compound  method  remark  result
W monomer on Cu(111) with a quarter of the first-layer atoms replaced by Zr  transition-state theory on PBEsol with r2SCAN+rVV10's prefactor  not checked against measurements; the adatom is metastable, as it's lower once it enters or rearranges the surface; the added element's arrangement is assumed; only a scale, as the barrier is under 3 kT  rate per path of hopping in the easiest direction (25 °C) 3.9e+11 s⁻¹; rate per path of hopping in the easiest direction (100 °C) 4.9e+11 s⁻¹; rate per path of hopping in the easiest direction (250 °C) 6.3e+11 s⁻¹; rate per path of hopping in the easiest direction (400 °C) 7.3e+11 s⁻¹
a single Ni adatom on Mo(110) under 3% of biaxial tension  transition-state theory on RPBE with r2SCAN+rVV10's prefactor  not checked against measurements  rate per path of hopping in the easiest direction (25 °C) 640000 s⁻¹; rate per path of hopping in the easiest direction (100 °C) 1.2e+07 s⁻¹; rate per path of hopping in the easiest direction (250 °C) 3.2e+08 s⁻¹; rate per path of hopping in the easiest direction (400 °C) 2e+09 s⁻¹
a single Pb adatom on Pt(100)  transition-state theory on r2SCAN+rVV10  this method missed its lab check on barriers  rate per path of hopping in the easiest direction (25 °C) 28 s⁻¹; rate per path of hopping in the easiest direction (100 °C) 4000 s⁻¹; rate per path of hopping in the easiest direction (250 °C) 1.1e+06 s⁻¹; rate per path of hopping in the easiest direction (400 °C) 2.6e+07 s⁻¹
S/Zr(0001) (single adatom)  transition-state theory on RPBE  the same calculation in r2SCAN+rVV10 missed its lab check on barriers; the program warned about an electronic state; the slab's magnetism may be an artefact; the prefactor is assumed, and may be tenfold off  rate per path of hopping in the easiest direction (25 °C) 8.3e+09 s⁻¹; rate per path of hopping in the easiest direction (100 °C) 3.9e+10 s⁻¹; rate per path of hopping in the easiest direction (250 °C) 2.5e+11 s⁻¹